DFT results

BiPt2Sn (P-6m2, #187) by PBE -> density of states within about 0.4 eV of the Fermi energy 0.454 states/eV per atom
Hf2ZrTa3N6 (P3m1), S substituting for N (site 6 of 6), 1 in 24 by r2SCAN -> density of states within about 0.4 eV of the Fermi energy 0.287 states/eV per atom
vanadium disilicide (P3112, #151), substitutional Zn impurity at the Si site (Zn_Si), site fraction 1/18 by PBE -> density of states within about 0.4 eV of the Fermi energy 0.462 states/eV per atom
Hf4NbC5 (I4/mmm), O substituting for C (next to 5 Hf and 1 Nb), 10% O by SCAN -> density of states within about 0.4 eV of the Fermi energy 0.206 states/eV per atom
Ge5Si3C4 (Pm), neutral Si-on-C antisite (site 3 of 4), 24-atom cell by PBE -> density of states within about 0.4 eV of the Fermi energy 0.069 states/eV per atom
CGeSi2 (P3m1, #156), neutral vacancy on the Ge sublattice (V_Ge) (site 2 of 3), supercell of 36 atoms by GFN1-xTB (tight binding) -> density of states within about 0.4 eV of the Fermi energy 0.159 states/eV per atom
Si8Ti5V3 (Cmmm, #65), neutral vacancy on the Ti sublattice (v_Ti) (site 1 of 3), supercell of 32 atoms by PBEsol -> density of states within about 0.4 eV of the Fermi energy 0.698 states/eV per atom
Fe2Co3Ni3 (P-4m2) by TPSS -> density of states within about 0.4 eV of the Fermi energy 0.777 states/eV per atom, spin polarization near the Fermi level -46.87 %, max. atomic spin moment ms 2.720 μ_B